AlCuLi4Se4 (#121)
functional: r2SCANh
formation energy: -1.12 eV/atom

Ga3NiLu2 (#8)
functional: r2SCAN meta-GGA
calculated band gap: 0.00 eV

AlLiC (#62)
functional: r2SCAN+rVV10
formation energy: -0.24 eV/atom

matlockite (lead chlorofluoride)
functional: r2SCAN meta-GGA
electronic permittivity by r2SCAN: 4.28